DFT results

Crystal	System	Functional	Remark	Result
α-cristobalite SiO₂(101) with 4.9 Q3 silanols (single Si-OH) per nm²	reaction O-Co(C5H5)* + NH3 → O-Co(NH2)* + CpH (co-reactant's ligand exchange; following O-H* + CoCp2 → O-Co(C5H5)* + CpH; the grafted Co is bonded to one O and one OH of the surface), 1.63 nm² cell	rev-vdW-DF2//r2SCAN+rVV10	r2SCAN+rVV10 missed its lab check on barriers; a spin crossing wasn't calculated; the reference surface isn't in its lowest form	activation barrier (from the adsorbed state) 1.70 eV; reverse barrier (from the adsorbed products) 0.35 eV; overall barrier (largest rise from any state to a later one, desorption included) 2.89 eV
Cl-covered Ge(110)	reaction SiH4(g) + Cl* → SiH3* + HCl(g) (exchange with a surface group; the two bonds swap partners) at a surface Ge atom, 1.36 nm² cell	rev-vdW-DF2//r2SCAN+rVV10	not checked against measurements; includes the strain of a crowded layer	activation barrier (from the adsorbed state) 2.38 eV; transition-state energy (relative to the separated reactants) 2.11 eV; overall barrier (largest rise from any state to a later one, desorption included) 2.38 eV